LDA predicts that a (100)-oriented LaSrSi4 surface in I-4m2 (8.7-Å-thick slab) has a near-Fermi-level density of states (DOS, window half-width ≈ 0.2 eV) of 0.524 states/eV per atom.